Calculated properties

SevenNet-l3i5 (machine-learned potential) gives Ti2Rh5Co2Al5 (P4mm, tetragonal) a lowest zone-center optical phonon frequency (negative if imaginary) of 50.33 1/cm.
MACE-MPA-0 (machine-learned potential) gives KMo2O4 (Fd-3m, cubic) (remark: not the ground state) a lowest zone-center optical phonon frequency (negative if imaginary) of -132.4 1/cm.
PET-MAD-S 1.6 (machine-learned potential) gives Ga2PSb (P3m1, trigonal) (P = 3 GPa) a lowest zone-center optical phonon frequency (negative if imaginary) of 56.35 1/cm.
GGA-PBEsol gives cubic sodium selenoantimonate a lowest zone-center optical phonon frequency (negative if imaginary) of 58.61 1/cm.
MACE-MPA-0 (machine-learned potential) gives PdNiSi4 (R-3m, rhombohedral) a lowest zone-center optical phonon frequency (negative if imaginary) of -30.18 1/cm.
GGA-PBE gives wurtzite gallium antimonide (P63mc, hexagonal) a lowest zone-center optical phonon frequency (negative if imaginary) of 38.80 1/cm.
SevenNet-0 (machine-learned potential) gives CoNi7Ge4Si4 (Pm, monoclinic) a lowest zone-center optical phonon frequency (negative if imaginary) of 61.11 1/cm.
PET-OMAD-S (machine-learned potential) gives Cd4BeZnSe2Te4 (P3m1, trigonal) a lowest zone-center optical phonon frequency (negative if imaginary) of 20.52 1/cm.
PET-OMat-S (machine-learned potential) predicts that Zr3Mn (P4/mmm, tetragonal) has a lowest zone-center optical phonon frequency (negative if imaginary) of 75.84 1/cm.
GGA-PBEsol predicts that InGaN2 (P3m1, trigonal) has a lowest zone-center optical phonon frequency (negative if imaginary) of 104.5 1/cm.
GGA-PBEsol predicts that Pb4SnTe5 (I4/mmm, tetragonal) has a lowest zone-center optical phonon frequency (negative if imaginary) of 13.58 1/cm.
SevenNet-0 (machine-learned potential) predicts that PbCaZrNbO6 (F-43m) has a lowest zone-center optical phonon frequency (negative if imaginary) of -163.8 1/cm.
GGA-PBEsol gives RhCuAl2 (P4/mmm, tetragonal) (under biaxial strain of +2% in the (001) plane, other dimensions fixed) a lowest zone-center optical phonon frequency (negative if imaginary) of 118.9 1/cm.
GFN1-xTB (tight binding) gives wurtzite GaN (P63mc) a lowest zone-center optical phonon frequency (negative if imaginary) of 97.12 1/cm.
rVV10 gives SiGe (P3m1, trigonal) ((10-10) biaxial strain, ε = +2%) a lowest zone-center optical phonon frequency (negative if imaginary) of 64.51 1/cm.
PET-OMat-S (machine-learned potential) gives Cu2NiSn (Amm2, orthorhombic) a lowest zone-center optical phonon frequency (negative if imaginary) of 82.77 1/cm.
PBE+D3(BJ) gives wurtzite InN (P63mc) (at 1.5 GPa) a lowest zone-center optical phonon frequency (negative if imaginary) of 81.36 1/cm.
PET-OMat-S (machine-learned potential) predicts that Cs2Sn2Cl3Br3 (P4mm) has a lowest zone-center optical phonon frequency (negative if imaginary) of -94.24 1/cm.
SevenNet-0 (machine-learned potential) gives SnGe4Si7 (Cm, monoclinic) a lowest zone-center optical phonon frequency (negative if imaginary) of 66.87 1/cm.
GGA-PBEsol predicts that BaCa3O4 (C2/m, monoclinic) has a lowest zone-center optical phonon frequency (negative if imaginary) of 95.30 1/cm.
GGA-PBEsol gives InBAsSb (Pmm2, orthorhombic) a lowest zone-center optical phonon frequency (negative if imaginary) of 41.47 1/cm.
Tersoff (force field) gives SiGe7 (P-43m, cubic) (under biaxial strain of +1.6% in the (111) plane, other dimensions fixed) a lowest zone-center optical phonon frequency (negative if imaginary) of 155.3 1/cm.
GGA-PBEsol predicts that lithium tantalate (Cmcm, orthorhombic) ((100) biaxial strain, ε = -3%) has a lowest zone-center optical phonon frequency (negative if imaginary) of 46.10 1/cm.
PET-OMat-S (machine-learned potential) gives Pb6S5Se (P-3m1, trigonal) a lowest zone-center optical phonon frequency (negative if imaginary) of 24.19 1/cm.